Calculated properties

At the ωB97X-D3(BJ) level, the gas-phase ligand exchange BHBr2 + SiH4 → BH2Br + SiH3Br shows a length of the first reactant's boron–bromine bond undergoing reaction of 1.89 Å, a Mayer bond order (MBO) of the reactive B–Br bond in the first reactant of 1.34, a B partial charge in the first reactant (Hirshfeld scheme) of 0.12 e, a Si–H interatomic distance for the bond undergoing reaction in the second reactant of 1.48 Å, a Mayer bond order (MBO) of the reactive Si–H bond in the second reactant of 0.96 and a q_Hirshfeld(Si) in reactant 2 of 0.29 e.
According to ωB97X-D3(BJ), the transition state of the gas-phase protolysis BBr(OCH3)2 + CH3OH → B(OCH3)3 + HBr (singlet path) has a length of the B-Br bond being cleaved of 2.52 Å, a Mayer bond order of the breaking B–Br bond of 0.52, a length of the H-O bond being cleaved of 1.02 Å, a Mayer bond order of the breaking H–O bond of 0.75, a d(B–O) of the forming bond of 1.55 Å and a Mayer bond order of the incipient B···O bond of 0.79.
According to ωB97X-D3(BJ), the activated complex in the gas-phase protolytic reaction between BBr₃ and (CH₃)₂NNH₂ that yields BBr₂NHN(CH₃)₂ and HBr (S = 0 pathway) has a length of the B-Br bond being cleaved of 2.94 Å, a Mayer bond order of the breaking B–Br bond of 0.28, a length of the H-N bond being cleaved of 1.16 Å, a Mayer bond order of the breaking H–N bond of 0.56, a d(B–N) of the forming bond of 1.52 Å and a Mayer bond order of the incipient B···N bond of 1.03.
At the ωB97X-D3(BJ) level, the insertion reaction BBr₃ + SiHCl → BBr₂SiHBrCl in the gas phase shows a length of the first reactant's boron–bromine bond undergoing reaction of 1.89 Å, a Mayer bond order (MBO) of the reactive B–Br bond in the first reactant of 1.38 and a B partial charge in the first reactant (Hirshfeld scheme) of 0.09 e.